{"formula": "Ge9Si", "sg": "I-4m2", "xc": "DFT-r2SCAN", "computed energy band gap [eV]": 0.57}
{"formula": "γ-pentaniobium trisilicide", "case": "-3% biaxial strain parallel to (11-20), zero out-of-plane strain", "xc": "DFT-PBEsol", "remark": "doubtful: the average over energy may be far from the value at the Fermi level itself, and can even change the other way", "density of states within about 0.4 eV of the Fermi energy [states/eV per atom]": 0.656}